Computed values

| Crystal | Symmetry | Case | Functional | Remark | Transition level above valence band (+3/+2) [eV] | Transition level below conduction band (+3/+2) [eV] | Transition level above valence band (+2/+1) [eV] | Transition level below conduction band (+2/+1) [eV] | Transition level above valence band (+1/-1) [eV] | Transition level below conduction band (+1/-1) [eV] |
|---|---|---|---|---|---|---|---|---|---|---|
| Tl2HfSe3 | P21/m | Tl on Se's site, site 2e at 0.45 0.25 0.29 | r2SCAN+rVV10 with HSE06 band edges | further charges may be stable | 0.16 | 0.86 | 0.45 | 0.58 | 0.68 | 0.35 |